First-principles data

We ran PET-MAD-S 1.6+D3(BJ) (machine-learned potential) on Cd3HgZn2Se6 (P3m1, trigonal) and found that its elastic constant C44 is 14.71 GPa, its Poisson's ratio (Hill average) is 0.352, its longitudinal speed of sound in a polycrystal is 3.571 km/s, its transverse speed of sound in a polycrystal is 1.705 km/s and its elastic Debye temperature is 191.7 K.

When Ba2LaAl3O9 (P-3m1, trigonal) is calculated with PET-OMat-S (machine-learned potential), the elastic constant C44 is 61.29 GPa, the Poisson's ratio (Hill average) is 0.298, the longitudinal speed of sound in a polycrystal is 6.524 km/s, the transverse speed of sound in a polycrystal is 3.498 km/s and the elastic Debye temperature is 509.0 K.